{"compound": "Ce2Rh6P", "space_group": "Fm-3m, cubic", "method": "r2SCAN", "formation energy per atom [eV atom⁻¹]": -0.89}
{"compound": "Sn7F16", "space_group": "C2/c, monoclinic", "method": "r²SCAN+rVV10", "formation energy per atom [eV atom⁻¹]": -2.52}
{"compound": "ScMnZn11", "space_group": "C2/m", "method": "r2SCAN", "formation energy per atom [eV atom⁻¹]": -0.16}
{"compound": "LaSF", "space_group": "P63/mmc, hexagonal", "method": "r2SCAN", "formation energy per atom [eV atom⁻¹]": -3.43}